Calculated properties

Within r²SCAN+rVV10, hexagonal strontium silicide Sr<sub>5</sub>Si<sub>7</sub> in No. 189 is found to have a net magnetic moment of 0.0 μB/atom.

LaCu2In2 in P4/nmm was studied in r²SCAN+rVV10, where its net magnetic moment equals 0.0 μB/atom.

InBrF2 in C2/m was studied in HSE06+D3, where its net magnetic moment equals 0.0 μB/atom.

monoclinic holmium oxide Ho<sub>2</sub>O<sub>3</sub> in No. 12 was studied in r2SCAN meta-GGA (remark: 4f moments left out), where its net magnetic moment equals 0.0 μB/atom.